DFT results

Compound, Symmetry, Case, Functional, Remark, Conduction-band effective mass [mₑ]
rhombohedral Sr3Bi2, "R-3c, No. 167", -, r²SCAN, -, 0.15
monoclinic Ca6SeTe5, "C2/m, No. 12", -, SOGGA11, doubtful, 0.34
Ga3Al2As4Sb, Cm, -, r²SCAN, -, 0.08
tetragonal Ba2AgSbO6, "I4/m, No. 87", -, r²SCAN+D4, -, 2.28
trigonal InSiS3, "P-31m, No. 162", -, LDA, -, 0.18
trigonal Ca2SnTe3, "P-3m1, No. 164", -, HISS, -, 0.24
monoclinic YAgPb2S4, "P2/m, No. 10", -, r²SCAN, doubtful, 0.38
rhombohedral Ge2O3, "R-3, No. 148", -, GGA-PBEsol, -, 1.30
cubic Ca6HfO8, "Fm-3m, No. 225", -, mBJ, -, 0.86
YAP (YAlO3), -, -, r²SCAN, -, 1.82
orthorhombic AgPbI3, "Cmc21, No. 36", "2D form, 1L nanosheet", r²SCAN+D3(BJ), -, 0.44
monoclinic V2SeS3H2, "Pm, No. 6", -, vdW-DF2, doubtful, 1.32
monoclinic Zn2MgCdS3Se, "Pm, No. 6", -, TASK, -, 0.25
rhombohedral Mg2ZrTiO6, "R3, No. 146", -, N12, -, 5.21
monoclinic YScIn2N4, "P21/m, No. 11", -, r²SCAN+SOC, -, 0.18
monoclinic Li3Al2GaO6, "C2/m, No. 12", -, r²SCAN, -, 0.53
ScInS3, P21/m, "sheet, 1 layer", HSE06+D3, -, 0.65
monoclinic CuInSTe, "Cc, No. 9", -, HSE03, -, 0.11
monoclinic W2S2SeTe, "Cm, No. 8", "2D form, 1L nanosheet", r²SCAN, -, 0.42
rock-salt AlN, -, -, GGA-PBEsol, -, 0.39
monoclinic TiMnO4, "P2/c, No. 13", -, LDA, not the ground state, 0.82
rhombohedral LiLuTe2, "R-3m, No. 166", -, r²SCAN, -, 0.39
triclinic AlGa3Ge4O14, "P1, No. 1", -, r²SCAN, -, 0.33
Ga8AlInAs2P8, C2, -, r²SCAN, -, 0.22
monoclinic Y3GaAl3N7, "Cm, No. 8", -, optPBE-vdW, -, 0.30
rhombohedral Ba3Ca3As4P2, "R32, No. 155", -, r²SCAN, -, 0.25
monoclinic Be2Zn2TeS3, "Cm, No. 8", -, GGA-PBEsol, doubtful, 0.40
monoclinic Ir2Sb2SeS, "P21, No. 4", -, r²SCAN, doubtful, 0.47
orthorhombic InAlS2Se, "Cmc21, No. 36", -, r²SCAN+D3(BJ), -, 0.30
orthorhombic BaAu2SnS4, "I222, No. 23", -, r²SCAN+SOC, -, 0.40
orthorhombic Sn3GeS4Se4, "P222, No. 16", -, MN15-L, -, 0.56
WMoO6, Pm, -, HSE, doubtful, 0.75